Simulation summary

With r²SCAN, we obtain for Cl_Sc at the CSL interface between Al3Sc(111) and 3C-SiC(111) with Si termination of the 3C-SiC (one solute atom per 1.16 nm², matched at 4:13 surface cells, rotated by 13.9°, SiC strained by 4.1% and 4.1%) (remark: this method missed its lab check; an idealized interface, with no sites tried inside the SiC; the conductor would break within itself first; includes a transfer of charge that parted faces wouldn't have) a Rice-Wang change in work of separation per solute atom, solute on the SiC fracture surface (negative if embrittling) of -1.53 eV and a shift in the work of separation per unit interface area due to segregation, for cleavage leaving the solute on SiC of -0.21 J/m2.

With RPBE, we obtain for tantalum at the Σ5 (210)[001] symmetric tilt grain boundary in bcc tungsten (one solute atom per 0.90 nm²) (remark: only its sign in r2SCAN was checked against measurements) an effect of solute on work of separation, per solute atom, Rice-Wang (positive = cohesion-enhancing, negative = embrittling), ground-state solute site on either fracture surface of 0.03 eV.

Calculations on Si-terminated CoSi2(111)/Ta-terminated TaN(0001) (WC type) coincidence interface with Ag on the Co site (one solute atom per 0.86 nm², matched at 7:12 surface cells, rotated by 10.9°, TaN strained by -2.2% and -2.2%) with r²SCAN (remark: this method missed its lab check; an idealized interface, with no sites tried inside the TaN; the conductor would break within itself first) yield a Rice-Wang change in work of separation per solute atom, solute on the CoSi2 fracture surface (negative if embrittling) of -0.90 eV and a shift in the work of separation per unit interface area due to segregation, for cleavage leaving the solute on CoSi2 of -0.17 J/m2.

Calculations on Nb-doped Mo(110)/bilayer graphene coincidence interface (one solute atom per 1.12 nm², matched at 16:22 surface cells, rotated by 6.2°, graphene strained by -0.1% and -2.6%) with rev-vdW-DF2 (remark: the same calculation in r2SCAN missed its lab check; an idealized interface, with no sites tried inside the graphene) yield a Rice-Wang work-of-separation change ΔW_sep per segregated atom ending up on the exposed graphene (positive if strengthening) of 6.70 eV.

Calculations on silicon at a Σ = 7 (111) twist boundary in an fcc copper bicrystal (one solute atom per 1.16 nm²) with GGA-PBEsol (remark: only its sign in r2SCAN was checked against measurements) yield an effect of solute on work of separation, per solute atom, Rice-Wang (positive = cohesion-enhancing, negative = embrittling), ground-state solute site on either fracture surface of -0.29 eV.

Calculations on Ti-doped Rh(111)/bilayer graphene coincidence interface (one solute atom per 0.81 nm², matched at 13:16 surface cells, rotated by 13.9°, graphene strained by -1.6% and -1.6%) with RPBE+D4 (remark: the same calculation in r2SCAN missed its lab check; an idealized interface, with no sites tried inside the graphene; its dispersion energy is unsure; its electronic state is unsure) yield a change in Griffith work of interfacial separation per solute atom (Rice-Wang, negative if embrittling), solute on the rhodium fracture surface of 0.04 eV.

Calculations on Ti substituting for Al at the Σ11 (113)[1-10] symmetric tilt grain boundary in L12 Al3Sc (one solute atom per 1.11 nm²) with RPBE (remark: not checked against measurements) yield a change in Griffith work of interfacial separation per solute atom (Rice-Wang, negative if embrittling), solute kept at the site where cleavage finds it of 1.37 eV.

With r²SCAN, we obtain for Na at the Cu(111)/Ru(0001) coincidence interface (one solute atom per 0.72 nm², matched at 13:12 surface cells, rotated by 16.1°, Ru strained by -2.7% and -2.7%) (remark: this method missed its lab check; an idealized interface, with no sites tried inside the Ru; the conductor would break within itself first) a change in Griffith work of interfacial separation per solute atom (Rice-Wang, negative if embrittling), solute on the ruthenium fracture surface of -2.58 eV and a work of separation with solute minus that without, per area (solute on the Ru side of the fracture) of -0.57 J/m2.

Calculations on Ru-for-Mo substitution at the CSL interface of tetragonal MoSi2(110) and TiN(111) (Ti-terminated) (one solute atom per 0.71 nm², matched at 4:9 surface cells, rotated by 0.1°, TiN strained by 0.9% and 0.6%) with r²SCAN (remark: this method missed its lab check; an idealized interface, with no sites tried inside the TiN; the conductor would break within itself first) yield a Rice-Wang change in work of separation per solute atom, solute on the MoSi2 fracture surface (negative if embrittling) of -0.83 eV and a shift in the work of separation per unit interface area due to segregation, for cleavage leaving the solute on MoSi2 of -0.19 J/m2.

With rev-vdW-DF2, we obtain for Co-site Mo at the Si-terminated CoSi2(111)–BLG coincidence interface (one solute atom per 1.10 nm², matched at 3:7 surface cells, rotated by 10.9°, graphene strained by 0.1% and 0.1%) (remark: the same calculation in r2SCAN missed its lab check; an idealized interface, with no sites tried inside the graphene; a lower, rearranged form isn't counted) a Rice-Wang change in work of separation per solute atom, solute on the CoSi2 fracture surface (negative if embrittling) of -0.01 eV.

With GGA-PBEsol, we obtain for Al on the Ni sublattice at the coincidence-matched interface of Si-terminated NiSi2(111) and N-terminated TiN(111) (one solute atom per 0.88 nm², matched at 7:12 surface cells, rotated by 10.9°, TiN strained by -2.8% and -2.8%) (remark: the same calculation in r2SCAN missed its lab check; an idealized interface, with no sites tried inside the TiN; the conductor would break within itself first; the fracture surfaces are metastable) a Rice-Wang change in work of separation per solute atom, solute on the NiSi2 fracture surface (negative if embrittling) of -1.06 eV.

Calculations on Ru_Sc substitutional defect at the coincidence-site interface of Al3Sc(111) and Ta-terminated WC-structured TaN(0001) (one solute atom per 0.87 nm², matched at 1:4 surface cells, rotated by 0°, TaN strained by -1.6% and -1.6%) with r²SCAN (remark: this method missed its lab check; an idealized interface, with no sites tried inside the TaN; the host has moments that may be an artifact; the conductor would break within itself first) yield a Rice-Wang change in work of separation per solute atom, solute on the TaN fracture surface (negative if embrittling) of 1.81 eV and a shift in the work of separation per unit interface area due to segregation, for cleavage leaving the solute on TaN of 0.33 J/m2.

Calculations on Ru substituting for Sc at the coincidence interface of Al3Sc(111) with Ti(0001) (one solute atom per 0.87 nm², matched at 1:4 surface cells, rotated by 0°, Ti strained by -1.6% and -1.6%) with r²SCAN (remark: this method missed its lab check; an idealized interface, with no sites tried inside the Ti; the conductor would break within itself first) yield a Rice-Wang change in work of separation per solute atom, solute on the Al3Sc fracture surface (negative if embrittling) of 0.29 eV and a shift in the work of separation per unit interface area due to segregation, for cleavage leaving the solute on Al3Sc of 0.05 J/m2.

With GGA-PBEsol, we obtain for substitutional Co on the Al site at the Σ3 (111)[1-10] symmetric tilt grain boundary of CsCl-type IrAl (one solute atom per 0.62 nm²) (remark: not checked against measurements; the fracture surfaces are metastable) an effect of solute on work of separation, per solute atom, Rice-Wang (positive = cohesion-enhancing, negative = embrittling), ground-state solute site on either fracture surface of -0.18 eV.

Calculations on germanium at the coincidence interface of copper (111) with silicon-terminated 3C-SiC(111) (one solute atom per 0.72 nm², matched at 13:9 surface cells, rotated by 13.9°, SiC strained by -1.4% and -1.4%) with RPBE (remark: the same calculation in r2SCAN missed its lab check; an idealized interface, with no sites tried inside the SiC; the conductor would break within itself first; includes a transfer of charge that parted faces wouldn't have) yield a Rice-Wang change in work of separation per solute atom, solute on the SiC fracture surface (negative if embrittling) of -1.15 eV.

With RPBE, we obtain for Si-terminated NiSi2(111)/Ta-terminated TaN(0001) (WC type) coincidence interface with Cl on the Ni site (one solute atom per 0.88 nm², matched at 7:12 surface cells, rotated by 10.9°, TaN strained by -1% and -1%) (remark: the same calculation in r2SCAN missed its lab check; an idealized interface, with no sites tried inside the TaN; the conductor would break within itself first) a Rice-Wang change in work of separation per solute atom, solute on the TaN fracture surface (negative if embrittling) of -3.87 eV.

With GGA-PBEsol, we obtain for Sn at the Rh/TiN coincidence phase boundary with (111) planes facing each other and N-terminated TiN (one solute atom per 1.00 nm², matched at 16:13 surface cells, rotated by 13.9°, TiN strained by -0.4% and -0.4%) (remark: the same calculation in r2SCAN missed its lab check; an idealized interface, with no sites tried inside the TiN) a Rice-Wang change in work of separation per solute atom, solute on the TiN fracture surface (negative if embrittling) of -1.23 eV.

With RPBE, we obtain for molybdenum at the coincidence interface of rhodium (111) with silicon-terminated 3C-SiC(111) (one solute atom per 0.75 nm², matched at 4:3 surface cells, rotated by 30°, SiC strained by 0.7% and 0.7%) (remark: the same calculation in r2SCAN missed its lab check; an idealized interface, with no sites tried inside the SiC; the conductor would break within itself first) a change in Griffith work of interfacial separation per solute atom (Rice-Wang, negative if embrittling), solute on the rhodium fracture surface of -0.25 eV.

Calculations on Al replacing Si at the NiSi2(111)/α-quartz SiO2(0001) coincidence interface (Si-terminated NiSi2, O-terminated SiO2) (one solute atom per 0.88 nm², matched at 7:4 surface cells, rotated by 19.1°, SiO2 strained by 2.4% and 2.4%) with GGA-PBEsol (remark: the same calculation in r2SCAN missed its lab check; an idealized interface, with no sites tried inside the SiO2; the partner has distorted; the conductor would break within itself first; the bare oxygen-rich face may have a lower form) yield a Rice-Wang change in work of separation per solute atom, solute on the NiSi2 fracture surface (negative if embrittling) of 0.57 eV.

With GGA-PBEsol, we obtain for Nb at the coincidence-site interface formed by Ru(0001) and WC-structure TaN(0001) with Ta termination (one solute atom per 1.01 nm², matched at 16:13 surface cells, rotated by 13.9°, TaN strained by 2.2% and 2.2%) (remark: the same calculation in r2SCAN missed its lab check; an idealized interface, with no sites tried inside the TaN; the conductor would break within itself first) a Rice-Wang change in work of separation per solute atom, solute on the TaN fracture surface (negative if embrittling) of 1.64 eV.

With r²SCAN, we obtain for interstitial H at the coincidence interface of B20 CoSi(001) with O-terminated α-quartz SiO2(0001) (one solute atom per 1.54 nm², matched at 8:7 surface cells, rotated by 0°, SiO2 strained by 2.9% and 1.8%) (remark: this method missed its lab check; an idealized interface, with no sites tried inside the SiO2; the partner has distorted; r2SCAN probably overstates its magnetism; the host has moments that may be an artifact; the interface was relaxed in a higher electronic state; the conductor would break within itself first; the fracture surfaces are metastable; the bare oxygen-rich face may have a lower form) a Rice-Wang change in work of separation per solute atom, solute on the CoSi fracture surface (negative if embrittling) of -0.37 eV and a shift in the work of separation per unit interface area due to segregation, for cleavage leaving the solute on CoSi of -0.04 J/m2.

Calculations on Co on the Ni sublattice at the Σ5 (210)[001] symmetric tilt GB of NiSi2 with the fluorite structure (one solute atom per 1.30 nm²) with RPBE (remark: not checked against measurements; the cut leaves faces that lie above the crystal's plain ones) yield an effect of solute on work of separation, per solute atom, Rice-Wang (positive = cohesion-enhancing, negative = embrittling), ground-state solute site on either fracture surface of 0.35 eV.

With RPBE, we obtain for iridium at the Σ5 (310)[001] symmetric tilt grain boundary in bcc molybdenum (one solute atom per 0.78 nm²) (remark: only its sign in r2SCAN was checked against measurements) a change in Griffith work of interfacial separation per solute atom (Rice-Wang, negative if embrittling), solute kept at the site where cleavage finds it of -0.30 eV.

With GGA-PBEsol, we obtain for Sn at the coincidence interface of Ru(0001) with N-terminated TiN(111) (one solute atom per 1.01 nm², matched at 16:13 surface cells, rotated by 13.9°, TiN strained by 0.3% and 0.3%) (remark: the same calculation in r2SCAN missed its lab check; an idealized interface, with no sites tried inside the TiN) a Rice-Wang change in work of separation per solute atom, solute on the TiN fracture surface (negative if embrittling) of -2.34 eV.